initially bare Pt(111), after adsorbing 3.7 O per nm², 0.80 nm² cell by r2SCAN+rVV10 (remark: from a provisional projection; r2SCAN+rVV10's magnetism here may be an artefact) -> mean ICOHP of the intact back bonds to Pt before the modification (surface Pt bonded to 1 O of the added atoms) -1.08 eV, mean ICOHP of the intact back bonds to Pt after the modification (surface Pt bonded to 1 O of the added atoms) -0.97 eV